First-principles data

We ran LAK on r2SCAN geometries on an O atom (bonded to 3 Ga; 3.78 Å from the defect) at interstitial H (charge +1; as a hydroxyl; nearest metals Ga at 2.4 Å, In at 2.7 Å, Ga at 2.8 Å, Zn at 2.9 Å and In at 3.5 Å) in InGaZnO$_{4}$ in a low-density amorphous state at 5.53 g/cm³ (remark: such values missed their lab check; a learned potential made the glass) and found that its ¹⁷O quadrupolar coupling constant C_Q is 4.16 MHz.
We ran DFT-r2SCAN on an O atom (bonded to 1 In, 1 Ga and 1 Zn; 2.75 Å from the defect) at interstitial H (charge +1; as a hydroxyl; nearest metals Zn at 2.5 Å, Zn at 2.6 Å, In at 2.7 Å, In at 2.8 Å and Ga at 2.9 Å) in amorphous phase of In-Ga-Zn-O with 1:1:2 cation stoichiometry (remark: such values missed their lab check; a learned potential made the glass; includes a lasting rearrangement of the glass) and found that its ¹⁷O quadrupolar coupling constant C_Q is 5.09 MHz and its asymmetry η$_{Q}$ of the quadrupole coupling tensor is 0.23.
When an O atom (bonded to 1 In and 3 Zn; 3.40 Å from the defect) at interstitial H (charge -1; as a hydroxyl; nearest metals Zn at 2.5 Å, Zn at 2.5 Å, Zn at 2.6 Å, In at 2.7 Å and In at 2.7 Å) in amorphous phase of In-Ga-Zn-O with 2:1:3 cation stoichiometry is calculated with DFT-r2SCAN (remark: such values missed their lab check; a learned potential made the glass; metals trap two of the electrons, and in HSE06 such forms are almost never as stable as charge +1; includes a lasting rearrangement of the glass; the sign means little, as η is near 1), the ¹⁷O quadrupolar coupling constant C_Q is -2.83 MHz and the asymmetry η$_{Q}$ of the quadrupole coupling tensor is 0.94.